Simulation summary

Task: estimate the SG4 result for YSc2Rh3Ni3In3 in Imm2.
Answer: calculated electronic band gap 0.0 eV

Task: estimate the HSE06 result for MoPAs in Cmc21.
Answer: calculated electronic band gap 0.0 eV

Q: What does r2SCAN+SOC give for W3N2 in R-3m?
A: The calculated electronic band gap is 0.0 eV.

Q: What does GLLB-SC give for ordered MgS0.5Te0.5 in I-42d?
A: The calculated electronic band gap is 4.7 eV.